Simulation summary

Task: estimate the HSE06 result for CsRbWF<sub>6</sub> (P3m1).
Answer: ΔE<sub>f</sub> -2.7 eV atom⁻¹

Q: What does r²SCAN+rVV10 give for CdZrCu4 (F-43m)?
A: The ΔE<sub>f</sub> is -0.2 eV atom⁻¹.